First-principles data

HfZr6N7 (C2/m, No. 12) | r2SCAN | electronic DOS in a window of about ±0.4 eV centered on the Fermi energy 0.304 states/eV per atom
LaY2ScP4 (P2/m, No. 10), point defect Sc_i^×, 32-atom supercell, referenced to the pure elements | BEEF-vdW (remark: doubtful: it includes the strain energy of another functional's geometry) | formation energy 1.73 eV
Y4AuAl3 (P4/mmm, No. 123) | PET-MAD-S 1.6 (machine-learned potential) (remark: without LO-TO splitting) | highest-frequency Γ mode without LO–TO splitting 241 cm⁻¹
HfCoIn5 (P4/mmm, No. 123), point defect Co_In^× (12-fold site), 28-atom supercell, referenced to the pure elements | HSE06 (remark: doubtful: it includes the strain energy of another functional's geometry) | formation energy -1.17 eV
Ti5S4(110) (I4/m, No. 87), 19.7-Å-thick slab | PBEsol | surface energy 0.74 J/m2
Sn6Ge5Si (P3m1, No. 156), point defect Ga_Sn (site 4 of 6), 1-in-24 replacement | r2SCAN | lattice constant a 4.279 angstrom | c 21.44 angstrom | ⟨d⟩ from the doped site to its 4 NNs 2.557 angstrom | ΔV/V (per-atom volumes) -1.147 %
SnGeSi6 (Pmm2, No. 25), point defect P_Ge, 1-in-4 replacement | LDA (remark: doubtful: it includes the strain energy of another functional's geometry) | substitution energy 0.11 eV
ZrS2 (R-3m), sheet, 1 layer | r²SCAN+D3(BJ) | electron affinity (EA) 5.24 eV